DFT results

Interstitial W in MgZn7Se8 (F-43m) (an ordered alloy) was studied in DD-RSH-CAM, where its W–Se nearest-neighbour bond length for charge +3 equals 2.69 Å, its W–Zn nearest-neighbour bond length for charge +2 equals 2.64 Å, its W–Zn nearest-neighbour bond length for charge +1 equals 2.61 Å and its W–Zn nearest-neighbour bond length for charge 0 equals 2.60 Å.
Within ωB97M-V with measured sublimation enthalpies and rev-vdW-DF2's formation energy of the solid, the reaction NiCp(NO)(g) + 2 SiH3N(CH3)2(g) → NiSi2(s) + 3/5 CpH(g) + C2H2(g) + 3 HCN(g) + CO(g) + 36/5 H2(g) (remark: this method missed its lab check) is found to have a reaction enthalpy at 298 K of 3.53 eV.
Within HSE06 hybrid DFT, a pair made of a Li substitutional on Zn and Zn on the Ga site in monoclinic ZnGaInO4 (No. 10) (Ga and Zn ordered in rows, charge +1, spin 3/2, about C1 symmetry, nucleus: O with 1 Ga at 1.93 Å and 2 Zn at 2.06 to 2.08 Å, 5.87 Å from the atom with the most spin) is found to have a l = 1 component of the spin population in the atom's PAW sphere of 0.616 electrons.
An O atom (bonded to 3 In and 1 Ga at 2.13 to 2.28 Å) in non-crystalline In-Ga oxide of metal composition In:Ga = 2:1 (defect-free quenched configuration #6) was studied in r2SCAN with semicore states (remark: such values missed their lab check; a learned potential made the glass), where its nuclear quadrupole coupling constant C_Q of ¹⁷O equals 1.64 MHz.
An In atom (bonded to 5 O; 3.31 Å from the defect) at an O vacancy holding one H (charge +1; as H on metal; the missing O was bonded to 2 In and 1 Zn; nearest metals Zn at 1.9 Å, In at 2.2 Å, In at 2.5 Å, Zn at 3.2 Å and In at 3.2 Å) in non-crystalline In-Zn oxide of metal composition In:Zn = 5:1 was studied in r2SCAN meta-GGA (remark: not checked against measurements; a learned potential made the glass; without the cell's charged background, about 0.2 eV higher per unit of positive charge; with the core hole its sign may differ), where its initial-state In 1s core-level binding energy shift relative to the In average in the defect-free film equals 0.17 eV and its initial-state In 1s core-level shift (CLS) from the same atom's binding energy in the pristine structure equals 0.04 eV.
wurtzite GaN with In on 8.33% of the cation sites ((0001) film at +1% biaxial strain, one quasi-random Ga44In4N48 cell, uniform polarization reversal through the layered hexagonal structure) was studied in r2SCAN+rVV10, where its cell volume per cation at the saddle point equals 22.73 Å³, its lattice parameter ratio c/a of the transition-state structure equals 1.545 and its calculated bandgap (at the transition state) equals 2.0 eV.
A C atom (in C2H6ClSi; bonded to 3 H and Si; C-Si 1.88 Å) of reacted SiMe2Cl2 (split into C2H6ClSi (on O) and Cl (on Al)) on clean α-Al2O3(0001) surface (θ = 0.73 nm⁻²) was studied in r2SCAN on r2SCAN+rVV10 geometries (remark: other products may be lower), where its C Bader charge (ground state) equals -0.80 e, its Bader charge on C in the core-hole state, including the charge of the hole equals -1.44 e and its Bader electrons gained by the adsorbate upon core-hole creation (overestimates the charge transfer) equals 0.12.
A Li substitutional on La in rhombohedral perovskite AlLaO3 was studied in r2SCAN with HSE06 band edges + a polaron self-interaction correction, where its no-phonon line energy for electron trapping by the defect in charge state -1 equals 4.34 eV, its reorganization energy for electron capture by the q = -1 defect equals 1.02 eV, its mean phonon energy Eph for capture of an electron by the -1 charge state equals 64 meV, its classical nonradiative multiphonon (NMP) barrier for electron capture in charge state -1 equals 2.71 eV and its emission FWHM at 300 K for electron capture in charge state -1 equals 0.65 eV.
Within TASK on r2SCAN+rVV10 geometries, a shorted Hf0.5Zr0.5O2 FeCAP (Pca21 phase, (001) orientation) with RuAl(110) on both sides (8 cation planes thick, ordered alloy, CsCl-type RuAl strained to fit the film, abrupt single-domain model, polarization counted from cubic fluorite, with 1/2 O removed for each outermost cation at its top interface) (remark: not checked against measurements; such voltages were far off in lab checks, mostly with the wrong sign) is found to have a built-in voltage Vbi (top minus bottom electron barrier, D = 0) of -0.20 V.
Within RPBE, Nb_1 on Rh(110) (remark: the same calculation in r2SCAN+rVV10 missed its lab check on metal adatoms; the adatom is metastable, as it's lower once it enters or rearranges the surface) is found to have an adsorption energy referenced to the isolated gas-phase atom (negative if bound) of -6.902 eV.
The etch step *RuO2 + *Cl → RuO2Cl(g) (the Ru is an adatom, and takes Cl from the terrace) on Ru(10-10) with a terrace Cl density of 1.1 per nm² (simulation cell with a 0.92 nm² cross-section parallel to the surface) was studied in transition-state theory on rev-vdW-DF2//r2SCAN+rVV10 (remark: not checked against measurements; its electronic state is in doubt; r2SCAN+rVV10's magnetism here may be an artefact; the products lie above the transition state), where its log10 k for crossing the barrier at 25 °C (k in s⁻¹) equals 3.7, its log10 k for crossing the barrier at 250 °C (k in s⁻¹) equals 7.6 and its log10 k for crossing the barrier at 600 °C (k in s⁻¹) equals 9.6.
Within r2SCAN on HSE06 geometries, a Cr substitutional on Al in AlN (charge +1, spin 1, about C3v symmetry, nucleus: Al with 4 N at 1.88 to 1.93 Å, 3.11 Å from the atom with the most spin, mean of 3 alike) (remark: the isotropic part lacks core polarization) is found to have a ²⁷Al isotropic hyperfine coupling constant of 6.05 MHz and a ²⁷Al dipolar hyperfine coupling b (A∥ = a_iso + 2b) of 0.90 MHz.
Within DFT (PBEsol), the band of the Ge-N stretch of N bonded to two C and Ge (one mode per cell) at the reacting site after the step Hf(NMe2)4 → Hf(NMe2)3* + NMe2* on p(2×2) buckled-dimer reconstruction of clean Ge(100) (cell covering 1.3 square nanometres) (remark: not checked against measurements; another conformer than in r2SCAN+rVV10; the product may have lower forms; rough, from few k-points) is found to have an infrared band strength per cell, summed over the two in-plane axes of 7.6 km/mol.
the protonolysis reaction ScBr3(g) + CH3CH2OH(g) → Sc(CH3CH2O)Br2(g) + HBr(g) was studied in ωB97M-V//ωB97X-D3(BJ) (remark: this method missed its lab check on transition metals' reaction enthalpies), where its 298 K reaction enthalpy equals 3.9 kJ/mol, its free enthalpy of reaction ΔrG at 100 °C and 1 bar equals 6.5 kJ/mol, its free enthalpy of reaction ΔrG at 200 °C and 1 bar equals 7.6 kJ/mol, its free enthalpy of reaction ΔrG at 300 °C and 1 bar equals 8.7 kJ/mol and its free enthalpy of reaction ΔrG at 400 °C and 1 bar equals 9.7 kJ/mol.
An O atom (bonded to 2 In and 2 Zn; 3.04 Å from the defect) at an O vacancy (charge +2; the missing O was bonded to 1 Ga and 3 Zn; nearest metals Zn at 2.2 Å, Ga at 2.2 Å, Zn at 2.2 Å, Zn at 2.6 Å and Ga at 3.2 Å) in amorphous In-Ga-Zn oxide (In:Ga:Zn = 2:1:3) was studied in r2SCAN meta-GGA (remark: such values missed their lab check; a learned potential made the glass; includes a lasting rearrangement of the glass), where its nuclear quadrupole coupling constant C_Q of ¹⁷O equals 2.81 MHz and its EFG asymmetry parameter η equals 0.48.
Within transition-state theory on r2SCAN+rVV10 with RPBE's prefactor, a single Ti adatom at a close-packed step of fcc Co(100) (remark: this method missed its lab check on barriers) is found to have a terrace diffusion hop rate per path at 25 °C of 4.5e+07 s⁻¹, a terrace diffusion hop rate per path at 100 °C of 4e+08 s⁻¹, a terrace diffusion hop rate per path at 250 °C of 4.8e+09 s⁻¹ and a terrace diffusion hop rate per path at 400 °C of 1.9e+10 s⁻¹.
N migration by the interstitial mechanism in WSi2 (I4/mmm) (in the fastest direction, within the (001) plane, under 1 bar of N2, as if the solution stayed dilute and no compound formed) was studied in r2SCAN + harmonic transition-state theory (remark: not checked against measurements), where its log10 permeability in atoms/(m·s) at 100 °C equals -38.1, its log10 permeability in atoms/(m·s) at 400 °C equals -13.2 and its log10 permeability in atoms/(m·s) at 800 °C equals -1.6.
Within PBEsol + non-self-consistent spin-orbit coupling on rescaled r2SCAN geometries, a free-standing 0.85 nm thick (110) film of cubic AlOs (No. 221) (conduction along [001] at 300 K, 4 atomic planes thick) (remark: not checked against measurements) is found to have a width-normalized ballistic conductance at ΔEF = -0.2 eV of 11.1 G₀/nm, a width-normalized ballistic conductance at ΔEF = -0.1 eV of 10.7 G₀/nm, a width-normalized ballistic conductance at ΔEF = +0.1 eV of 11.2 G₀/nm and a width-normalized ballistic conductance at ΔEF = +0.2 eV of 10.5 G₀/nm.
A pair made of a Ti substitutional on Hf and H in an interstitial position in o-HfO2 (No. 29) (charge +2, spin 1/2, about C1 symmetry, nucleus: O with 1 Ti at 2.07 Å, 2 Hf at 2.16 to 2.31 Å and 1 O at 2.23 Å, with the most spin) was studied in PBEsol on HSE06 geometries (remark: the electron may be partly the host's own), where its ¹⁷O isotropic hyperfine coupling constant equals -37.3 MHz, its A_dip(¹⁷O) (A∥ = A_iso + 2A_dip) equals -68.9 MHz, its ¹⁷O quadrupolar coupling constant CQ equals -5.58 MHz and its net unpaired spin inside the atomic Voronoi polyhedron equals 0.449 electrons.
the reaction Ti(N(CH3)2)2(NH3)Cl2* → Ti(N(CH3)2)2(NH3)Cl* + Cl* on N/Ti-terminated TiN(100) was studied in rev-vdW-DF2 (remark: this method missed its lab check; the top lies below the separated reactants or products), where its forward activation barrier from the adsorbed reactant equals 0.98 eV.
Within r2SCAN meta-GGA, a free-standing 0.83 nm diameter [100] nanowire of ZrSi2 (Cmcm) (12 atoms per repeat, as Zr4Si8) (remark: not checked against measurements; partly reconstructed from the ideal cut) is found to have an E − E_bulk per atom at 0 K of 0.913 eV atom⁻¹ and an energy relative to bulk, normalised to the nominal surface area (T = 0 K) of 1.82 J m-2.
Within B3LYP-D4/C-PCM, the first intermediate in the aqueous cleavage of the Si-O bond of Si(OSiH3)(OH)2-OH (a cluster model of SiO2) by HF with HCl (3 further explicit waters, etchant at 1 mol/L, its parts already together, associative path; at this point: adduct) is found to have a Si-O bond distance (bond to the leaving group) of 1.658 Å, a Si-F bond length (entering group) of 1.705 Å and an angle between the newly formed bond and the leaving-group bond of 93 deg.
Within optB88-vdW//rev-vdW-DF2, the reaction Al(CH3CH(CH2)CH3)3* → Al(CH3CH(CH2)CH3)2* + CH3CH(CH2)CH3* on Al-terminated RuAl(100) precovered with 1.9 acac per nm² (1.61 nm² cell, acac: acetylacetonate) (remark: the same calculation in rev-vdW-DF2 missed its lab check on clean surfaces' barriers; the barrier may be too high, as the path starts above the reactants' lowest state; any barrier to entering the layer is left out; only an estimate, as no saddle converged) is found to have an ETS relative to the gas-phase reactant of -1.19 eV.
The etch reaction BaF2(s) + C2H6(g) → BaF(C2H5)(g) + HF(g) of BaF2(s) (Fm-3m) was studied in rev-vdW-DF2//r2SCAN+rVV10 (remark: only r2SCAN+rVV10 has a lab check's verdict), where its overall reaction energy, normalized per atom removed equals 6.56 eV.
Within ωB97M-V/C-PCM//B3LYP-D4, Si–P bond cleavage of the SiF3–PH2 cluster (P-doped Si model) by HF2⁻ in water (3 added explicit waters, c(etchant) = 1 mol/L, along the associative path) (remark: this method missed its lab check; in ωB97M-V/SMD it lies below a neighboring minimum, so is no barrier from that side) is found to have a Gibbs free energy of the fourth transition state (Si-P bond cleavage) relative to the separated reactants at 25 °C of -108.4 kJ/mol.
Within HSE06 ΔSCF on r2SCAN geometries, a pair made of a N substitutional on O and H in an interstitial position in alpha-SnO (No. 129) (charge 0, atom: N with 1 H at 1.03 Å, 3 Sn at 2.18 to 2.19 Å and 2 O at 2.70 Å, part of the defect) (remark: such values missed their lab check) is found to have a N 1s BE shift referenced to the nitrogen-on-oxygen defect with charge -1 of 1.10 eV.
Within r2SCAN meta-GGA, vacancy-mediated Ni diffusion in hexagonal MoP (No. 187) (substituting for Mo, as a complex with a vacant Mo site) (remark: not checked against measurements; activation energies built on it missed their lab check) is found to have a migration energy in the (001) plane of 3.77 eV, an upper-bound activation energy for migration in three dimensions of 5.07 eV and an energy of the highest solute–vacancy exchange transition state above the lowest-energy solute–vacancy pair of 0.59 eV.
the formation of 2 carbon adatoms from surface-bound C2 on the silicon/titanium-terminated (0001) facet of Ti5Si3 was studied in r2SCAN+rVV10//rev-vdW-DF2 (remark: the same calculation in rev-vdW-DF2 missed its lab check; run without spin, with rev-vdW-DF2's change with spin added; the program warned about an electronic state; an adsorbed atom has sunk below the surface), where its forward activation barrier from the adsorbed reactant equals 0.42 eV.
Within r2SCAN+rVV10, the band of the bend of OH bonded to Si (mixed with the rock of CH3 bonded to Si; Si-O stretch of OH bonded to Si; 2 modes per cell) at the reacting site after the step O-H* + SiMe3(NMe2) → O-SiMe3* + HNMe2 on α-cristobalite SiO2(101) with 4.9 single silanols per nm² (1.6 nm² cell) (remark: not checked against measurements; the product may have lower forms) is found to have an out-of-plane IR intensity per cell of 180 km/mol.
An O atom (neighbours Zn at 2.08 Å (which has 5 O), In at 2.11 Å (6 O), In at 2.11 Å (5 O), In at 2.50 Å (6 O)) in amorphous In-Zn oxide (In:Zn = 2:1) (defect-free, quenched sample 5, 1 eV broadening, energy scale calibrated to ZnO's measured peak) was studied in r2SCAN with half a core hole (remark: such values missed their lab check; a learned potential made the glass), where its oxygen K-edge XAS onset (0.25 Mb cross-section threshold) equals 531.48 eV, its centre of gravity of the oxygen K-edge X-ray absorption spectrum over 528–548 eV equals 538.06 eV, its position of the 1st of 3 absorption peaks at the O K edge equals 533.9 eV, its absorption peak position E_peak at the O K edge (peak 2 of 3) equals 536.8 eV and its E_peak (O K-edge absorption, peak 3 of 3) equals 539.2 eV.
Within r2SCAN+rVV10, an unsupported GaN(110) film (NaCl structure, Fm-3m, 10 cation layers) (2×2 in-plane cell, uptake of 3 H2O per face per 50 Å²) (remark: not checked against measurements; the film's outer layers changed phase) is found to have an average bond length of 4-fold coordinated surface N of 1.93 Å, a ⟨q_Bader⟩ of surface N_4c of -1.61 e, a mean surface M–(μ_2-NH) distance of 1.87 Å, a mean net Bader charge of NH bridging 2 cations at the surface of -1.10 e, a mean surface M–(μ_3-NH) distance of 1.93 Å and a mean net Bader charge of NH bridging 3 cations at the surface of -1.07 e.
An O atom (bonded to 1 Ga and 2 Zn at 1.83 to 1.89 Å) in non-crystalline In–Ga–Zn oxide with [In]:[Ga]:[Zn] = 2:3:1 (defect-free quenched configuration #6) was studied in r2SCAN with semicore states (remark: such values missed their lab check; a learned potential made the glass), where its nuclear quadrupole coupling constant C_Q of ¹⁷O equals 4.68 MHz.